Simulation summary

- a-InGaZnO4 (low density, 5.53 g/cc), Ga atom (bonded to 5 O; 3.40 Å from the defect) at interstitial H (charge -1; as a hydroxyl; nearest metals Ga at 2.4 Å, Zn at 2.5 Å, Zn at 2.5 Å, Zn at 2.9 Å and Ga at 3.1 Å): DFT (r2SCAN) (remark: not checked against measurements; a learned potential made the glass; it may ionize in a larger cell; metals trap two of the electrons, and in HSE06 such forms are almost never as stable as charge +1; includes a lasting rearrangement of the glass; without the cell's charged background, about 0.2 eV higher per unit of positive charge; with the core hole its sign may differ) ΔE_B(Ga 1s, initial state) with respect to the pristine-film Ga average -0.25 eV, initial-state gallium 1s core-electron binding energy minus that of the same atom without the defect -0.03 eV